{"formula": "Li4Hg29Mn2Se32", "sg": "Cmm2", "case": "temperature: 1200", "xc": "PET-OMat, by heating in classical dynamics", "temperature of its mean structure's first change of symmetry in dynamics under a universal potential [K]": 412}
{"formula": "Ba₃O₄Zn", "sg": "Cmm2, #35", "case": "temperature: 1200", "xc": "PET-MAD, by heating in classical dynamics", "temperature of its mean structure's first change of symmetry in dynamics under a universal potential [K]": 112}